First-principles data

Formula; System; Theory; Remark; Mo 3d5/2 core-level binding energy relative to EF (calibrated against one experimental peak) [eV]; Mo 3d5/2 core-level shift with respect to the substrate line [eV]
Mo(110) slab with a p(2×1) array of O adatoms in threefold-coordinated hollows (½ monolayer); "surface Mo atom (bonded to O and 10 Mo, and to Cl of the adsorbate; 1.1 Å below the adsorbate-free surface's top heavy atom; one of 2 alike) beside reacted Si(nPr)Cl3 (split into C3H7Cl2Si (on O) and Cl (on Mo)), adsorbate coverage of 0.89 per nm²"; RPBE ΔSCF on r2SCAN+rVV10 geometries; "its lab check passed, but had no case like this; other products may be lower"; 228.06; 0.16